crystal	system	method	remark	co-adsorption energy of both molecules before reaction (negative if bound) [eV]
amorphous SiO2 with 2.1 OSiMe3 and 2.1 OH per nm²	etch step (*O)3Si(OH) + HF(g) + NH3(g) → (*O)2SiF(OH) + *OH + NH3(g) (HF breaking the Si-O back bond, with NH3 as the proton's relay), at the Si that starts bonded to O at 1.60, O at 1.61, O at 1.62 and O at 1.65 Å, whose 1.61 Å bond breaks, 1.45 nm² cell	RPBE//r²SCAN+rVV10	not checked against measurements; a proton is already shared or passed in the adsorbed state; one patch of a glass that a learned potential made; one site of one small amorphous model	-0.35
β-Si3N4(0001) with a mixed termination of 6.0 NH2 nm⁻² and 6.0 NH nm⁻²	etch step (*N)2(*NH)Hf(NH2) + HF(g) + H2O(g) → (*N)2(*NH)HfF + H2O(g) + NH3(g) (HF replacing NH2, with H2O as the proton's relay; Hf in place of the reacting Si atom; the site also has a dative bond to *NH), cell area 1.50 nm²	HSE06-D3(BJ)//r²SCAN+rVV10 with a ωB97M-V cluster correction	not checked against measurements; a proton is already shared or passed in the adsorbed state	-1.58